Within LDA, Ru3Ni (P-6m2) is found to have a density of states within about 0.2 eV of the Fermi level of 0.929 states/eV per atom and a mean Fermi velocity of 4.167 10⁵ m/s.